First-principles data

Compound; Symmetry; System; Theory; Remark; Result
Cs2Rb2RhO4; Cm; -; DFT-LDA; doubtful: it includes the strain energy of another functional's geometry; energy relative to the composition-weighted average of Cs4RhO4 and Rb4RhO4 in their C2/m forms 29.13 meV per atom
Sr2CaPt7Al2; R-3m; -; GGA-PBEsol; -; "N(E) within ~0.4 eV of EF 0.404 states/eV per atom; Hill-averaged shear modulus GH 60.52 GPa; Hill Young's modulus EH 157.9 GPa; elastic stiffness coefficient c11 224.9 GPa; elastic stiffness coefficient c12 87.39 GPa; elastic stiffness coefficient c13 88.64 GPa"
RbCdInCl6; P312; neutral H interstitial, 27-atom cell, from the pure elements; MACE-MPA-0 (machine-learned potential); -; E_form 1.05 eV
MgIrZn; C2/m; neutral Mg antisite on the Zn site, 36-atom simulation cell; GGA-PBEsol; -; N(E) within ~0.4 eV of EF 0.559 states/eV per atom
ZrMnIr; C2/m; -; GGA-PBEsol; -; "N(E) within ~0.4 eV of EF 0.937 states/eV per atom; largest local spin magnetic moment μ_spin 2.133 μB"
ordered Pb2GeTe0.5Se2.5; C2/m; -; r²SCAN; -; CBM effective mass 0.14 m₀
Sr3Mg4Au4; Immm; -; DFT-LDA; -; N(E) within ~0.4 eV of EF 0.477 states/eV per atom
In3Au3PdSn2; P3m1; Cd-on-Sn substitution (10-fold site), on 1 of 8 sublattice sites; GGA-PBEsol; -; N(E) within ~0.4 eV of EF 0.338 states/eV per atom
Ti4Mn4VFe3Al4; P-43m; -; GGA-PBEsol; doubtful; net spin moment 0.29 μB per atom
MnZnF4; P21/c; -; SOGGA; not the ground state; CBM effective mass 0.47 m₀
Hf2Nb2CN2; Imm2; Ta-on-Nb substitution (5-fold site), Ta doping level: 25%; HSE; -; N(E) within ~0.4 eV of EF 0.303 states/eV per atom
LiAgSO4; I-4; (100) facet, 7.6 Å slab; GGA-PBEsol; -; ionization potential 6.62 eV